First-principles data

[DFT (r2SCAN)] Ag2CuAsO4 [P1]: rms displacement along one axis at 0 K (Ag) = 0.049 Å, rms displacement along one axis at 0 K (Cu) = 0.048 Å, rms displacement along one axis at 0 K (As) = 0.038 Å, rms displacement along one axis at 0 K (O) = 0.065 Å
[DFT (r2SCAN)] monoclinic magnesium iodate [P21]: rms displacement along one axis at 0 K (Mg) = 0.053 Å, rms displacement along one axis at 0 K (I) = 0.035 Å, rms displacement along one axis at 0 K (O) = 0.064 Å